First-principles data

| Formula | Symmetry | Case | Functional | Remark | Result | measured |
|---|---|---|---|---|---|---|
| Y2TiO5 | No. 62 | - | DFT (r2SCAN) | - | calculated E_gap 2.8 eV | - |
| BaMg2Ag3 | No. 63 | - | DFT (r2SCAN) | - | volume 25 Å³/atom | - |
| SrGaSn | No. 194 | (0001) face | r2SCAN+rVV10 | - | surface energy per unit area 0.9 J m-2 | - |
| MnIn2F6 | Pnma | - | r2SCAN+U | - | calculated E_gap 3.2 eV | - |
| Ba2ZnTeO6 | C2/m | (010) surface | DFT (r2SCAN) | - | surface energy per unit area 0.9 J m-2 | - |
| Sr4Se3 | No. 166 | - | r2SCAN+rVV10 | - | formation energy per atom -2.0 eV per atom | - |
| Sr3Cu4As4 | No. 164 | - | r2SCAN, with independent particles | - | extinction coefficient κ of the film at a wavelength of 248 nm 1.76; index of refraction of the film at 248 nm 2.02 | - |
| La2PtCu3 | Fmmm | - | DFT (r2SCAN) | - | ρ_calc 8.71 g/cm3; signed distance to the hull of all other phases (positive above) 26 meV atom⁻¹; energy of cohesion 4.71 eV per atom; DOS at E_F 0.78 per eV per atom | - |
| Sc4Ni2C5 | No. 25 | - | DFT (r2SCAN) | - | λ⟨ω²⟩ (r2SCAN) 709 meV²; ω_log (r2SCAN) 36.8 meV | - |
| SrTh3Bi4 | Cmmm | - | r2SCAN+rVV10 | - | calculated E_gap 0.0 eV | - |
| ScRe2 | Fd-3m | - | DFT (r2SCAN) | - | net magnetization 0.0 μB/atom | - |
| CaCuIn2 | No. 63 | - | DFT (r2SCAN) | - | formation energy per atom -0.4 eV per atom | - |
| Rb2Mn3O4 | No. 15 | - | hybrid DFT (HSE06) | - | calculated E_gap 2.3 eV | - |
| Tb2Co2Ge | No. 65 | - | DFT (r2SCAN) | 4f moments left out | maximum local magnetic moment 1.58 μB; magnetization 0.00 T; magnitude of the spin polarization at the Fermi level 0.00 %; ferromagnetic stabilization energy relative to the lowest competing magnetic order -45 meV per magnetic atom | - |
| Ti2NbO | No. 65 | - | DFT (r2SCAN) | - | volume 14 Å³/atom | - |
| NiTi2O2(PO4)2 | No. 14 | - | hybrid DFT (HSE06) | - | ω_max(Γ) in HSE06 without LO-TO splitting 1168 cm^-1; HSE06 Raman efficiency of the most intense line above 50 cm⁻¹ 655.2 10⁻⁹ per cm and steradian; HSE06 differential Raman cross section per unit volume summed over all non-LO lines above 50 cm⁻¹ 1390.1 10⁻⁹ per cm and steradian; area of the most intense Raman band as a percentage of the total spectral area (HSE06) 47 %; dominant Raman peak frequency from the HSE06 hybrid functional 721 cm^-1 | - |
| LiMg3Ga3 | Cmcm | - | r2SCAN, from the Fermi surface | - | average Drude plasma frequency 5.50 eV | - |
| KCuZrSe3 | No. 63 | (011) face | DFT (r2SCAN) | - | surface energy per unit area 0.4 J m-2 | - |
| CaLaAgF6 | No. 143 | (10-10) face | DFT (r2SCAN) | may be polar | surface energy per unit area 0.7 J m-2 | - |
| ScNb2O6 | P21/c | - | DD-r2SCANH with spin-orbit coupling | - | minimum direct energy gap less the fundamental gap with the dielectric-dependent hybrid DD-r²SCANH 0.05 eV | - |
| galena (PbS) | - | - | hybrid DFT (HSE06) | - | calculated E_gap 0.9 eV | band gap = 0.41 eV (cubic, 298 K) |
| Sr4Sn3O10 | No. 139 | - | r2SCAN+rVV10 | - | net magnetization 0.0 μB/atom | - |
| Sc2Cu5Ga3 | No. 36 | - | isotropic Eliashberg theory in r2SCAN | - | isotropic Eliashberg T_c (r2SCAN, SOC-corrected where applicable) 0.0 K | - |
| Sc2FeSi2 | No. 12 | - | DFT (r2SCAN) | - | energy width of the hyperbolic regime 0.00 eV; metric chroma (C*) 3; L* value 74; CIE a* 2; b* 3; plasma energy (minimum over polarisation directions) 1.02 eV | - |